Crystal	Functional	Remark	log10(kf/s⁻¹) at 200 °C	log10(kf/s⁻¹) at 300 °C	log10(kf/s⁻¹) at 400 °C	log10 of the reverse reaction rate per site in s⁻¹ at unit coverages and 300 °C
surface reaction Al(CH₃)F_ads → Al(CH₃)_ads + F_ads on single-crystal Mo(321)	harmonic transition-state theory on rev-vdW-DF2	this method missed its lab check on barriers	11.7	11.9	12.0	9.8
the reaction CH3C(C)CCH2* → CH3CC* + CH2C* on Ru(0001)	harmonic transition-state theory on rev-vdW-DF2	this method missed its lab check on barriers	4.2	5.8	7.0	3.1